First-principles data

Calculations on tetrakis(dimethylamido)hafnium adsorbed on (2×1)-O/Mo(110) with 1/2 ML of O at 3-fold sites (A = 1.12 nm² per cell) with r²SCAN+rVV10 (remark: the adsorbed molecule has a nearly broken bond) yield an adsorption-induced dipole moment per cell, positive if its positive end points away from the surface of 0.89 e Å, a Δφ on adsorption of -1.44 eV, a ZPVE contribution to the adsorption energy of 0.17 eV and an entropy change upon adsorption within the harmonic approximation, T = 250 °C, p = 1 bar of -307 J/(mol K).

Calculations on gaseous TaF5(PH3) with PBE0-D3(BJ) yield a molecular dipole moment of 4.28 D, a HOMO energy, E_HOMO of -9.59 eV, a calculated ΔE_HOMO-LUMO of 7.77 eV, a zero point energy of 99.3 kJ/mol, a standard molar entropy S°_m(298 K) of 440 J/(mol K) and a harmonic ν̃ of the most intense IR band of 645 cm-1.

With HSE06 (relaxed in HSE06), we obtain for interstitial H in a-InGaZnO4 at a reduced density of 5.53 g/cm³ (site-averaged) (remark: a learned potential made the glass; not checked against measurements; leaves out levels buried in the valence band, so may be too shallow; some of its traps are shallow in r2SCAN, and may ionise in a larger cell) a filled Kohn-Sham defect level relative to the conduction band minimum (charge -1, as a hydroxyl beside two trapped electrons) of -1.12 eV.

With ωB97X-D3(BJ), we obtain for gaseous GeCl2(C2H4) (name: dichloro(ethylene)germanium) a Ge–Cl interatomic distance (central atom to ligand) of 2.203 angstrom, a minimum center–ligand bond length r(Ge–C) of 2.755 angstrom, a longest center-to-ligand Ge–C distance of 2.871 angstrom, a smallest C2H4-Ge-Cl angle of 87 degrees, a largest C2H4-Ge-Cl angle of 92 degrees and an angle subtended at Ge by two Cl atoms of 99 deg.

Calculations on phenol adsorbed on clean Cu(111) (A = 0.88 nm² per cell) with transition-state theory on rev-vdW-DF2//r²SCAN+rVV10 (remark: this method missed its lab check on desorption) yield an activation energy for molecular desorption from the Arrhenius equation at 250 °C of 0.57 eV, a log10 of the rate constant for non-dissociative desorption in s⁻¹ at 150 °C of 9.6, a log10 of the rate constant for non-dissociative desorption in s⁻¹ at 250 °C of 10.9, a log10 of the rate constant for non-dissociative desorption in s⁻¹ at 350 °C of 11.8 and a log10 of the rate constant for non-dissociative desorption in s⁻¹ at 450 °C of 12.4.

With r²SCAN+rVV10, we obtain for phenol adsorbed on bare Co(0001) (non-dissociative adsorption, θ = 1.19 nm⁻²) a net charge of the adsorbed species by Bader partitioning of -0.49 e, a change in work function on adsorption (ΔΦ) of -1.27 eV and an absolute Hirshfeld spin moment of the adsorbate of 0.26 μB.

Calculations on tetragonal Ga5Ni (I4/mcm) (at the r2SCAN equilibrium geometry) with GGA-PBEsol yield an average carrier speed at the Fermi level of 9.26 ×10⁵ m/s.

Calculations on an O atom (bonded to 1 In and 2 Ga; 3.59 Å from the defect) at interstitial H (charge +1; as a hydroxyl; nearest metals Ga at 2.4 Å, Ga at 2.4 Å, Ga at 2.7 Å, Ga at 2.8 Å and Ga at 3.0 Å) in amorphous indium-gallium oxide (1:2 In:Ga) with r²SCAN (remark: such values missed their lab check; a learned potential made the glass; includes a lasting rearrangement of the glass) yield a ¹⁷O quadrupolar coupling constant C_Q of 4.58 MHz and an asymmetry parameter of the nuclear quadrupole interaction of 0.34.